Computed values

Within rev-vdW-DF2//r2SCAN+rVV10, SiH3(NMe2) adsorbed on bare rutile TiO2(110) (coverage 0.87 per nm², reacted: its Si on 2 O, rearranged, and in the adsorbate 1 Si-H bond opened and 1 N-H bond formed) (remark: not checked against measurements; electrons probably enter the slab's conduction band, so it's sensitive to the cell and method; depends on the slab's thickness; other products may be lower) is found to have a ΔE_ads, reactive, from the gas phase (exothermic < 0) of -2.07 eV.
SnCl4 adsorbed on bare Ge(100), with buckled dimers (p(2×2)) (coverage 0.78 per nm², reacted: split into SnCl3 (on Ge) and Cl (on Ge), 1 Sn-Cl bond opened) was studied in r2SCAN+rVV10 (remark: this method missed its lab check; other products may be lower), where its ΔE_ads, reactive, from the gas phase (exothermic < 0) equals -2.99 eV.
Within HSE06-D3//r2SCAN+rVV10, InMe3 adsorbed on dried amorphous SiO2, with strained, exposed Si and 1.4 free OH per nm² (coverage 0.69 per nm², reacted: split into InC2H6 (on O) and CH3 (on Si), 1 In-C bond opened) (remark: the same calculation in r2SCAN+rVV10 missed its lab check; one small patch, and a learned potential made the glass; the surface is metastable, as it has a lower form; other products may be lower) is found to have a ΔE_ads, reactive, from the gas phase (exothermic < 0) of -3.26 eV.
Within RPBE, CF adsorbed on bare CoSi2(111), ending in a Si-Co-Si trilayer (coverage 0.91 per nm², reacted: split into C (on Si) and F (on Si), 1 C-F bond opened) (remark: not checked against measurements; other products may be lower) is found to have a ΔE_ads, reactive, from the gas phase (exothermic < 0) of -5.13 eV.
Within RPBE, O2 on TiN(111) capped by 1 ML O in the N lattice sites of the next layer (coverage 1.08 per nm², reacted: split into 2 × O (on Ti), 1 O-O bond opened) (remark: not checked against measurements; an idealized termination; other products may be lower) is found to have a ΔE_ads, reactive, from the gas phase (exothermic < 0) of -4.29 eV.
BuPO3H2 adsorbed on hydroxylated monoclinic ZrO2(-111), with 4.5 bridging OH per nm² (coverage 0.75 per nm², reacted: split into C4H10PO3 (on Zr) and H (on O), 1 O-H bond opened) was studied in HSE06-D3//r2SCAN+rVV10 (remark: not checked against measurements; other products may be lower), where its ΔE_ads, reactive, from the gas phase (exothermic < 0) equals -3.09 eV.
ZnMe2 adsorbed on Si(100)-(2×1), with one Cl on each dimer atom (coverage 0.85 per nm², reacted: split into ZnCH3Cl (with Cl from the surface, unbound) and CH3 (on Si), 1 Zn-C bond opened) was studied in r2SCAN+rVV10 (remark: not checked against measurements; other products may be lower), where its ΔE_ads, reactive, from the gas phase (exothermic < 0) equals -1.16 eV.
MoF6 adsorbed on the clean Co(0001) surface (coverage 1.19 per nm², reacted: split into MoF5 (on Co) and F (on Co), 1 Mo-F bond opened) was studied in vdW-DF2 (remark: the same calculation in r2SCAN+rVV10 missed its lab check; other products may be lower), where its ΔE_ads, reactive, from the gas phase (exothermic < 0) equals -1.09 eV.
Within r2SCAN+rVV10, atomic F on GaN(0001) with NH2 on 75% and NH3 on 25% of the top Ga atoms (coverage 0.95 per nm², reacted: HF (with H from the surface, unbound)) (remark: not checked against measurements; the slab has an unscreened polarization field; other products may be lower) is found to have a ΔE_ads, reactive, from the gas phase (exothermic < 0) of -2.15 eV.
Within ωB97M-V//r2SCAN+rVV10, XeF2 on fluorinated wurtzite ZnO(10-10) with 11.9 F/nm² (coverage 0.75 per nm², reacted: split into XeF (on O) and F (on Zn), 1 Xe-F bond opened) (remark: not checked against measurements; the surface is metastable, as it has a lower form; other products may be lower) is found to have a ΔE_ads, reactive, from the gas phase (exothermic < 0) of -1.22 eV.
SiF2/α-Al2O3(0001) (clean surface) (coverage 0.73 per nm², reacted: split into Si (on O) and 2 × F (on Al), 2 Si-F bonds opened) was studied in r2SCAN+rVV10 (remark: not checked against measurements; other products may be lower), where its ΔE_ads, reactive, from the gas phase (exothermic < 0) equals -3.72 eV.
Within RPBE-D3//r2SCAN+rVV10, Hf(NEt2)4 adsorbed on hydroxylated monoclinic HfO2(-111), with 2.3 terminal OH and 2.3 bridging OH per nm² (coverage 0.57 per nm², reacted: HfC16H41N4 (with H from the surface, on O)) (remark: not checked against measurements; other products may be lower) is found to have a ΔE_ads, reactive, from the gas phase (exothermic < 0) of -2.07 eV.
Within vdW-DF2, OH adsorbate on the unpassivated Ta-terminated θ-TaN(0001) surface (coverage 1.12 per nm², reacted: split into O (on Ta) and H (on Ta), 1 O-H bond opened) (remark: the same calculation in r2SCAN+rVV10 missed its lab check; the surface is metastable, as it has a lower form; other products may be lower) is found to have a ΔE_ads, reactive, from the gas phase (exothermic < 0) of -6.88 eV.
Within HSE06-D3//r2SCAN+rVV10, RuO4/a-Si2N2O (surface groups per nm²: 1.7 NH2, 3.4 OH, 3.4 NH) (coverage 0.85 per nm², reacted: RuNO4H2 (with NH2 from the surface, on Si)) (remark: not checked against measurements; one small patch, and a learned potential made the glass; the surface is metastable, as it has a lower form; other products may be lower) is found to have a ΔE_ads, reactive, from the gas phase (exothermic < 0) of -0.95 eV.
InCl3 adsorbed on the clean Rh(111) surface (coverage 1.01 per nm², reacted: split into InCl (on Rh) and 2 × Cl (on Rh), 2 In-Cl bonds opened) was studied in r2SCAN+rVV10 (remark: this method missed its lab check; counts from the monomer, though the vapour can be largely dimers; other products may be lower), where its ΔE_ads, reactive, from the gas phase (exothermic < 0) equals -4.11 eV.
Within rev-vdW-DF2, SiMe2(NMe2)2 adsorbed on bare Mo(110) (coverage 0.89 per nm², reacted: split into SiC5H15N2 (on Mo) and CH3 (on Mo), 1 Si-C bond opened) (remark: the same calculation in r2SCAN+rVV10 missed its lab check; other products may be lower) is found to have a ΔE_ads, reactive, from the gas phase (exothermic < 0) of -1.91 eV.
SiH2Cl2 adsorbed on fluorinated bixbyite In2O3(111) with 3.4 bridging F per nm² (coverage 0.56 per nm², reacted: split into SiH2Cl (on O) and Cl (on In), 1 Si-Cl bond opened) was studied in HSE06-D3//r2SCAN+rVV10 (remark: not checked against measurements; other products may be lower), where its ΔE_ads, reactive, from the gas phase (exothermic < 0) equals -1.87 eV.
MoOCl4 adsorbed on the clean W(110) surface (coverage 0.88 per nm², reacted: split into MoCl2 (on W), O (on W) and 2 × Cl (on W), 1 Mo-O and 2 Mo-Cl bonds opened) was studied in rev-vdW-DF2 (remark: the same calculation in r2SCAN+rVV10 missed its lab check), where its ΔE_ads, reactive, from the gas phase (exothermic < 0) equals -7.70 eV.
HCl over hydroxylated h-La2O3(0001) (hexagonal, 10.0 OH per nm²) (coverage 0.83 per nm², reacted: split into Cl (on La) and H (on O), 1 Cl-H bond opened) was studied in ωB97M-V//r2SCAN+rVV10 (remark: not checked against measurements; one of several forms of this termination; the surface is metastable, as it has a lower form; other products may be lower), where its ΔE_ads, reactive, from the gas phase (exothermic < 0) equals -2.15 eV.
CO on NH2/NH-covered amorphous Si3N4 (4.3 and 4.3 per nm², respectively) (coverage 0.86 per nm², reacted: its C on 1 N and 1 Si, inserted into a surface bond, and in the surface 1 Si-N bond opened) was studied in RPBE-D3//r2SCAN+rVV10 (remark: not checked against measurements; one small patch, and a learned potential made the glass; the surface is metastable, as it has a lower form; other products may be lower), where its ΔE_ads, reactive, from the gas phase (exothermic < 0) equals -0.76 eV.
H2S adsorbed at the bare (110) facet of RuAl (coverage 1.00 per nm², reacted: split into S (on Al and Ru) and 2 × H (on Ru), 2 S-H bonds opened) was studied in RPBE (remark: the same calculation in r2SCAN+rVV10 missed its lab check; other products may be lower), where its ΔE_ads, reactive, from the gas phase (exothermic < 0) equals -2.78 eV.
Within vdW-DF2, HF adsorbed on bare NiSi(010), in the setting Pnma, whose b is the shortest axis (coverage 0.89 per nm², reacted: split into F (on Si) and H (on Si), 1 F-H bond opened) (remark: not checked against measurements; the thin slab distorts; the surface is metastable, as it has a lower form; other products may be lower) is found to have a ΔE_ads, reactive, from the gas phase (exothermic < 0) of -2.15 eV.
Within ωB97M-V//r2SCAN+rVV10, SiMe2(NMe2)2 adsorbed on bare AlN(10-10) (coverage 1.08 per nm², reacted: split into SiC4H12N (on Al and N) and C2H6N (on Al), 1 Si-N bond opened) (remark: not checked against measurements; other products may be lower) is found to have a ΔE_ads, reactive, from the gas phase (exothermic < 0) of -4.32 eV.
CF on Ru(0001) with every fcc hollow filled by H (coverage 0.99 per nm², reacted: CHF (with H from the surface, on Ru)) was studied in vdW-DF2 (remark: not checked against measurements; other products may be lower), where its ΔE_ads, reactive, from the gas phase (exothermic < 0) equals -3.66 eV.